{"formula": "cyclo[CH2CH2CH2CH2CH2CH2CHCH]* → cyclo[CH2CH2CH2CHCH2CH2CHCH]* + H* on the Al/Cu-terminated η2-CuAl(001) surface (axes b < c < a)", "xc": "rev-vdW-DF2", "carbon-hydrogen distance in the activated complex (bond being broken) [Å]": 1.72, "magnitude of the imaginary vibrational wavenumber at the saddle point, slab kept rigid [1/cm]": 1080, "q_Bader(ads) at the TS [e]": -0.65, "ZPE correction to E_a,fwd [eV]": -0.17}
{"formula": "the reaction Ir(Me-amd)(CO)2* → Ir(CH3NC(CH3)NCH2)(CO)2* + H* on Ir(111) precovered with 6.2 CH3 per nm²", "case": "1.61 nm² cell, Me-amd: N,N'-dimethylacetamidinate", "xc": "rev-vdW-DF2", "carbon-hydrogen distance in the activated complex (bond being broken) [Å]": 1.99, "magnitude of the imaginary vibrational wavenumber at the saddle point, slab kept rigid [1/cm]": 55, "q_Bader(ads) at the TS [e]": -0.07, "ZPE correction to E_a,fwd [eV]": -0.18}
{"formula": "the reaction Ru(C6H6)(chd)* → Ru(cyclo[CH2CHCHCHCHCH])(C6H6)* + H* on Ru(10-15) precovered with 5.9 CO per nm²", "case": "1.69 nm² cell, chd: 1,3-cyclohexadiene", "xc": "rev-vdW-DF2", "carbon-hydrogen distance in the activated complex (bond being broken) [Å]": 1.65, "magnitude of the imaginary vibrational wavenumber at the saddle point, slab kept rigid [1/cm]": 825, "q_Bader(ads) at the TS [e]": -0.20, "ZPE correction to E_a,fwd [eV]": -0.12}
{"formula": "the reaction Ti(CH3)2* → Ti(CH2)(CH3)* + H* on Si/Ti-terminated C54-TiSi2(131) (axes a < b < c)", "xc": "rev-vdW-DF2", "remark": "the barrier may be too low, as DFT didn't follow the whole path", "carbon-hydrogen distance in the activated complex (bond being broken) [Å]": 1.69, "magnitude of the imaginary vibrational wavenumber at the saddle point, slab kept rigid [1/cm]": 980, "q_Bader(ads) at the TS [e]": -0.15, "ZPE correction to E_a,fwd [eV]": -0.15}
{"formula": "cyclo[C(CH3)(O)CHCHCHCH]* → cyclo[C(CH3)(O)CHCCHCH]* + H* on Rh(100)", "xc": "rev-vdW-DF2", "carbon-hydrogen distance in the activated complex (bond being broken) [Å]": 1.70, "magnitude of the imaginary vibrational wavenumber at the saddle point, slab kept rigid [1/cm]": 795, "q_Bader(ads) at the TS [e]": -0.71, "ZPE correction to E_a,fwd [eV]": -0.20}
{"formula": "reaction Ni(Me-amd)2* → Ni(CH3NC(CH3)NCH2)(Me-amd)* + H* on Al/Ni-terminated NiAl(110) precovered with 11.0 H per nm²", "case": "1.64 nm² cell, Me-amd: N,N'-dimethylacetamidinate", "xc": "rev-vdW-DF2", "carbon-hydrogen distance in the activated complex (bond being broken) [Å]": 2.15, "magnitude of the imaginary vibrational wavenumber at the saddle point, slab kept rigid [1/cm]": 439, "q_Bader(ads) at the TS [e]": -1.81, "ZPE correction to E_a,fwd [eV]": -0.18}
{"formula": "CH3C(CH3)C(CH3)CH3(ads) → CH3C(CH2)C(CH3)CH3(ads) + H(ads) on RuAl(110) with mixed Al/Ru termination", "xc": "rev-vdW-DF2", "carbon-hydrogen distance in the activated complex (bond being broken) [Å]": 1.34, "magnitude of the imaginary vibrational wavenumber at the saddle point, slab kept rigid [1/cm]": 235, "q_Bader(ads) at the TS [e]": -0.33, "ZPE correction to E_a,fwd [eV]": -0.08}
{"formula": "the reaction (Cp)* → cyclo[CCHCHCHCH]* + H* on Ni-terminated δ-Ni2Si(100) (axes b < a < c) precovered with 15.3 Si per nm²", "case": "1.05 nm² cell", "xc": "rev-vdW-DF2", "remark": "the barrier may be too high, as the path starts above the reactants' lowest state", "carbon-hydrogen distance in the activated complex (bond being broken) [Å]": 1.63, "magnitude of the imaginary vibrational wavenumber at the saddle point, slab kept rigid [1/cm]": 1039, "q_Bader(ads) at the TS [e]": -1.31, "ZPE correction to E_a,fwd [eV]": -0.21}
{"formula": "reaction Ti(CH3CH(CH3)O)2* → Ti(CH3CH(CH3)O)(CH3C(CH3)O)* + H* on Si/Ti-terminated Ti5Si3(0001)", "xc": "rev-vdW-DF2", "remark": "the program warned about an electronic state", "carbon-hydrogen distance in the activated complex (bond being broken) [Å]": 1.50, "magnitude of the imaginary vibrational wavenumber at the saddle point, slab kept rigid [1/cm]": 948, "q_Bader(ads) at the TS [e]": -0.32, "ZPE correction to E_a,fwd [eV]": -0.18}
{"formula": "the reaction Ni(iPr-dad)2* → Ni(CH3CH(CH3)NCHCHNC(CH3)CH3)(iPr-dad)* + H* on Ni/Si-terminated NiSi(111) precovered with 0.6 iPr-dad per nm²", "case": "1.54 nm² cell, iPr-dad: 1,4-diisopropyl-1,4-diazabutadiene", "xc": "rev-vdW-DF2", "carbon-hydrogen distance in the activated complex (bond being broken) [Å]": 1.71, "magnitude of the imaginary vibrational wavenumber at the saddle point, slab kept rigid [1/cm]": 418, "q_Bader(ads) at the TS [e]": -0.65, "ZPE correction to E_a,fwd [eV]": -0.18}
{"formula": "reaction Sc(Me-amd)Cp2* → Sc(cyclo[CCHCHCHCH])(Me-amd)(Cp)* + H* on Al/Sc-terminated Al3Sc(111) precovered with 6.9 H per nm²", "case": "2.03 nm² cell, Me-amd: N,N'-dimethylacetamidinate", "xc": "rev-vdW-DF2", "remark": "the surface itself rearranges; the search may have missed a lower arrangement of the layer", "carbon-hydrogen distance in the activated complex (bond being broken) [Å]": 1.64, "magnitude of the imaginary vibrational wavenumber at the saddle point, slab kept rigid [1/cm]": 752, "q_Bader(ads) at the TS [e]": -0.92, "ZPE correction to E_a,fwd [eV]": -0.18}
{"formula": "reaction ScCp2Cl* → Sc(cyclo[CCHCHCHCH])CpCl* + H* on Sc/Si-terminated ScSi(010) (axes c < a < b)", "xc": "rev-vdW-DF2", "carbon-hydrogen distance in the activated complex (bond being broken) [Å]": 1.62, "magnitude of the imaginary vibrational wavenumber at the saddle point, slab kept rigid [1/cm]": 1086, "q_Bader(ads) at the TS [e]": -1.32, "ZPE correction to E_a,fwd [eV]": -0.19}